{"compound": "ordered KGa0.5Al0.5Sn2", "space_group": "P21, #4", "method": "r2SCAN", "shear modulus [GPa]": 30, "Young's modulus (Y) [GPa]": 71}
{"compound": "Ba2Sr4PbFe4O10Br6", "space_group": "P-4m2, #115", "method": "r2SCAN+U", "shear modulus [GPa]": 21, "Young's modulus (Y) [GPa]": 53}
{"compound": "LaSeS", "space_group": "P21/c, #14", "method": "r2SCAN", "shear modulus [GPa]": 41, "Young's modulus (Y) [GPa]": 102}
{"compound": "CaLa3Si8", "space_group": "P6/mmm, #191", "method": "PBEsol", "shear modulus [GPa]": 19, "Young's modulus (Y) [GPa]": 53}
{"compound": "Bi5Pd2Ge3Sb5O30", "space_group": "C2, #5", "method": "r2SCAN+rVV10", "shear modulus [GPa]": 71, "Young's modulus (Y) [GPa]": 185}
{"compound": "Be2Ge5N8", "space_group": "P21/m, #11", "method": "r2SCAN", "shear modulus [GPa]": 115, "Young's modulus (Y) [GPa]": 282}
{"compound": "NaLaSn2(P2Se6)(P2S6)", "space_group": "P1, #1", "method": "r2SCAN", "shear modulus [GPa]": 13, "Young's modulus (Y) [GPa]": 33}
{"compound": "NaAc3GeTe3", "space_group": "Pm-3m, #221", "method": "r2SCAN+rVV10", "shear modulus [GPa]": 28, "Young's modulus (Y) [GPa]": 70}
{"compound": "KBa3AgHgSb2", "space_group": "Pmm2, #25", "method": "r2SCAN", "shear modulus [GPa]": 17, "Young's modulus (Y) [GPa]": 42}
{"compound": "Ni2IrPt2", "space_group": "C2/m, #12", "method": "r2SCAN+rVV10", "shear modulus [GPa]": 110, "Young's modulus (Y) [GPa]": 291}
{"compound": "Pd4ZnAl3", "space_group": "P4/mmm, #123", "method": "r2SCAN", "shear modulus [GPa]": 52, "Young's modulus (Y) [GPa]": 141}
{"compound": "ordered NiGe0.25Si1.75", "space_group": "P-43m, #215", "method": "r2SCAN", "shear modulus [GPa]": 55, "Young's modulus (Y) [GPa]": 149}
{"compound": "Sc2HfTaRu4", "space_group": "P4/mmm, #123", "method": "PBEsol", "shear modulus [GPa]": 101, "Young's modulus (Y) [GPa]": 259}
{"compound": "In2TaW3O12", "space_group": "Pn-3m", "method": "r2SCAN+rVV10", "shear modulus [GPa]": 107, "Young's modulus (Y) [GPa]": 280}
{"compound": "ScZrN2", "space_group": "P63/mmc, #194", "method": "PBEsol", "shear modulus [GPa]": 156, "Young's modulus (Y) [GPa]": 384}
{"compound": "Bi2SeS2", "space_group": "R3m, #160", "method": "r2SCAN", "shear modulus [GPa]": 15, "Young's modulus (Y) [GPa]": 37}
{"compound": "rock-salt CaPo", "method": "PBEsol", "shear modulus [GPa]": 22, "Young's modulus (Y) [GPa]": 54}
{"compound": "MgZr4N6", "space_group": "C2/m, #12", "method": "PBEsol", "shear modulus [GPa]": 117, "Young's modulus (Y) [GPa]": 291}
{"compound": "LaRhS3", "space_group": "Pnma, #62", "method": "r2SCAN+rVV10", "shear modulus [GPa]": 49, "Young's modulus (Y) [GPa]": 127}
{"compound": "Ti6Sn7O26", "space_group": "P21", "method": "r2SCAN", "shear modulus [GPa]": 95, "Young's modulus (Y) [GPa]": 244}
{"compound": "Sc4O5", "space_group": "I4/m, #87", "method": "r2SCAN", "shear modulus [GPa]": 103, "Young's modulus (Y) [GPa]": 258}
{"compound": "GaGe2Si2As", "space_group": "P3m1, #156", "method": "r2SCAN", "shear modulus [GPa]": 58, "Young's modulus (Y) [GPa]": 140}
{"compound": "Lu6C2O2N", "space_group": "C2/m", "method": "r2SCAN", "shear modulus [GPa]": 101, "Young's modulus (Y) [GPa]": 242}
{"compound": "Tl2Pd5Se6", "space_group": "P42/mnm, #136", "method": "r2SCAN", "shear modulus [GPa]": 12, "Young's modulus (Y) [GPa]": 34}